According to WC, Sn₄STe₃ in R3̄m (remark: doubtful: it includes the strain energy of another functional's geometry) has a formation energy per atom of -0.32 eV/atom. According to PBEsol, Al₃Rh₂Ti in P4/mmm has a product of resistivity and electron mean free path in the ab plane of 15.20 10⁻¹⁶ Ω m², a ρλ figure of merit for c-axis transport of 19.06 10⁻¹⁶ Ω m², a ν_H of 0.268, a polycrystalline longitudinal sound velocity of 6.596 km s⁻¹, a polycrystalline shear wave velocity of 3.711 km s⁻¹ and a θ_D from the mean sound velocity of 509.4 K.